Computed values

Compound	Space group	Functional	net magnetic moment μ [μB/atom]
Ca4Pb3Te2I10	No. 164	r2SCAN+rVV10	0.00